Relaxed structures from a DFT study of Sn substituting for Si at the (131) twin boundary in C54 TiSi2

They can include metastable forms and reference structures, such as a clean host or a free molecule. Learned potentials proposed many of the starting structures, and made any amorphous part.

A slab (Si95SnTi48), relaxed in r2SCAN with the first 24 atoms held:
144
Lattice="6.2638 7.4844 0 -3.5063 7.4844 0 0 0 38.73" pbc="T T F"
Si 1.315 4.378 17.936
Si 2.694 11.862 17.936
Ti 0.093 6.913 18.009
Ti 4.978 6.913 18.009
Si -1.007 9.375 18.069
Si 3.877 9.375 18.069
Si -2.359 6.437 18.291
Si 2.526 6.437 18.291
Si 0.026 1.689 18.4
Si 1.405 9.173 18.4
Ti -1.11 4.064 18.481
Ti 0.269 11.548 18.481
Ti 1.395 2.971 20.236
Si 0.334 5.364 20.227
Ti 2.774 10.455 20.236
Si 1.713 12.848 20.227
Si -0.907 8.068 20.274
Si 3.978 8.069 20.274
Si 0.205 0.783 20.758
Ti -2.143 5.876 20.789
Ti 2.742 5.876 20.789
Si 1.584 8.267 20.758
Si -1.062 3.403 20.951
Si 0.317 10.887 20.951
Si 1.093 1.936 6.495
Ti -0.034 4.476 6.538
Si -1.267 6.989 6.533
Si 3.618 6.989 6.533
Si 2.471 9.42 6.495
Ti 1.345 11.96 6.538
Si 1.172 6.691 7.026
Si 2.551 14.175 7.026
Si 2.394 4.011 7.105
Ti 0.053 9.141 7.096
Ti 4.938 9.141 7.096
Si 3.773 11.496 7.105
Si -1.223 5.548 8.695
Si 3.662 5.548 8.695
Si -0.027 2.968 8.813
Ti -2.409 7.976 8.79
Ti 2.476 7.976 8.79
Si 1.352 10.452 8.813
Ti 1.215 5.13 9.306
Si -1.108 10.135 9.293
Si 3.777 10.134 9.293
Ti 2.594 12.614 9.306
Si 0.037 7.598 9.369
Si 4.922 7.598 9.37
Si -0.063 1.495 11.052
Ti -1.227 3.973 11.074
Si -2.404 6.454 11.096
Si 2.481 6.454 11.096
Si 1.316 8.979 11.052
Ti 0.151 11.458 11.074
Si 0.042 6.115 11.611
Si 4.927 6.115 11.611
Ti -1.122 8.591 11.649
Ti 3.763 8.592 11.649
Si 1.215 3.589 11.653
Si 2.594 11.073 11.653
Si 2.49 4.988 13.308
Si 3.868 12.472 13.308
Ti 1.314 7.462 13.361
Ti 6.199 7.462 13.361
Si 0.149 9.936 13.394
Si 5.035 9.936 13.394
Si 1.216 2.11 13.899
Ti 0.05 4.591 13.931
Si 2.595 9.594 13.899
Ti 1.429 12.076 13.931
Si -1.128 7.067 13.966
Si 3.757 7.067 13.966
Ti 2.49 3.461 15.626
Si 0.142 8.467 15.631
Si 5.027 8.467 15.631
Ti 3.869 10.945 15.626
Si 1.339 5.949 15.657
Si 2.718 13.433 15.658
Si 0.044 3.076 16.224
Si -1.095 5.59 16.16
Si 3.79 5.591 16.16
Si 1.423 10.56 16.224
Ti -2.293 8.087 16.256
Ti 2.591 8.088 16.256
Ti 0.247 6.984 22.456
Ti 5.131 6.984 22.454
Si -0.93 9.443 22.5
Si 3.953 9.443 22.498
Si 1.447 4.512 22.567
Si 2.825 11.997 22.564
Ti 0.141 2.383 23.058
Si -1.002 4.84 23.059
Si 3.883 4.842 23.063
Si -2.202 7.375 23.12
Si 2.683 7.376 23.125
Ti 1.52 9.868 23.062
Ti 2.595 3.527 24.826
Si 1.424 5.996 24.796
Si 0.266 8.531 24.843
Si 5.15 8.531 24.839
Ti 3.971 11.011 24.824
Si 2.798 13.479 24.791
Si -2.181 8.865 25.334
Si 2.704 8.865 25.344
Si 0.153 3.911 25.407
Ti -1.021 6.392 25.371
Ti 3.865 6.395 25.382
Si 1.533 11.398 25.415
Si -1.119 2.518 27.067
Si 2.598 5.05 27.139
Si -2.293 5.054 27.128
Ti -3.461 7.521 27.073
Ti 1.433 7.52 27.088
Si 0.266 10.003 27.071
Si 0.153 5.382 27.635
Ti 1.328 2.909 27.652
Si -1.021 7.914 27.672
Si 3.871 7.914 27.696
Ti 2.708 10.397 27.663
Si 1.529 12.876 27.66
Si -2.306 6.54 29.349
Si 0.048 1.591 29.416
Ti -1.123 4.077 29.428
Si 2.602 6.534 29.389
Si 1.442 9.066 29.43
Ti 0.264 11.548 29.456
Ti 0.139 6.909 29.91
Si -0.991 9.381 29.877
Si 3.898 9.393 29.914
Ti 5.04 6.922 29.985
Si 1.334 4.479 30.064
Si 2.699 12.003 30.113
Si 0.026 2.965 31.631
Ti -2.286 8.102 31.599
Ti 2.597 8.101 31.647
Si 1.413 10.372 31.604
Si -1.133 5.612 31.702
Ti 2.455 3.232 32.225
Sn 3.821 5.571 32.212
Si 0.129 8.311 32.23
Si 5.026 8.401 32.235
Ti 3.883 10.877 32.213
Si 1.14 6.021 32.254
Si 2.89 13.459 32.351
